- Fe2Al5Ge3 (space group P1): r2SCAN meta-GGA ΔH_f 0.00 eV/atom
- Hg3Cd4Te6I2 (space group Cm): r²SCAN+rVV10 ΔH_f -0.37 eV/atom
- V2AgZn4Ga (space group P4/mmm): r²SCAN+rVV10 ΔH_f -0.07 eV/atom
- MnTaNb2S6 (space group P21): r²SCAN+rVV10 ΔH_f -1.20 eV/atom
- MnFeF6 (space group P-3): HSE06 hybrid DFT ΔH_f -2.70 eV/atom
- CoPtGa2O6 (space group R-3m): r²SCAN+U ΔH_f -1.48 eV/atom
- AuSbF2 (space group I4/mcm): r²SCAN+rVV10 ΔH_f -1.37 eV/atom
- TaFe2As3 (space group Amm2): r²SCAN+rVV10 ΔH_f -0.25 eV/atom
- Th3Mo2Os5 (space group R-3m): r2SCAN meta-GGA ΔH_f -0.17 eV/atom
- GeV3OS4 (space group Pbam): r²SCAN+rVV10 ΔH_f -1.14 eV/atom
- GeSe3 (space group P1): r²SCAN+rVV10 ΔH_f -0.21 eV/atom
- CuTiS2 (space group P2/m): r²SCAN+rVV10 ΔH_f -1.12 eV/atom
- CuRuO2 (space group P21/m): r2SCAN meta-GGA ΔH_f -0.77 eV/atom
- Sc3AlCrN5 (space group R3m): r2SCAN meta-GGA ΔH_f -1.74 eV/atom
- Ti5Ge4 (space group Pnma): r2SCAN meta-GGA ΔH_f -0.74 eV/atom
- Cs3RuO2 (space group P42/mnm): r2SCAN meta-GGA ΔH_f -0.90 eV/atom